Calculated properties

When a neutral Pd vacancy in Sc4Pd3Ga in R-3m (site 6c at 0 0 0.25, Pd-rich) is calculated with DFT-r2SCAN, the defect formation energy is 2.2 eV. When a β-zinc pyrophosphate(1 1 1̄) slab in C2/m (terminated by half a plane of O over half a plane of O and P, from the bulk band edges) is calculated with DFT-r2SCAN, the electron affinity is 4.6 eV. When a cryolite-type sodium hexafluorogallate(0 1 0) slab (terminated by F over F) is calculated with DFT-r2SCAN, the occupied surface-state level above the bulk VBM is 0.78 eV and the isotropic part of the surface stress tensor (positive for tension) is -0.1 N/m. We ran r2SCAN with HSE06 band edges on a Cl-on-O substitution in triclinic NaPrSe₂O₈ in P1̄ (Wyckoff 2i, x = 0.27, y = 0.8, z = 0.98, at equilibrium with the decomposition phases) (remark: further charges may be stable) and found that its formation energy (EF = Eg/2) is 2.37 eV. When a hexagonal Ni₄GdB(101̄1) slab in P6/mmm (terminated by half a plane of Gd over Ni) is calculated with DFT-r2SCAN, the isotropic part of the surface stress tensor (positive for tension) is 1.7 N/m. We ran r2SCAN+rVV10 on a triclinic InCs₃P₂(1 1 0) slab in P1̄ (terminated by Cs over Cs and 2 Cs) and found that its calculated band gap energy at the crystal face is 0.67 eV. We ran DD-RSH-CAM on an O vacancy in orthorhombic LaOS in Cmce and found that its ε(2+/0) − Ev is 0.67 eV and its Ec − ε(2+/0) is 2.35 eV. We ran DFT-HSE06 on a complex of a La-on-Hf substitution and a Zr-on-Hf substitution in monoclinic hafnium oxide (remark: shallow levels aren't counted) and found that its highest stable charge state is 2 e and its lowest stable charge state is -1 e.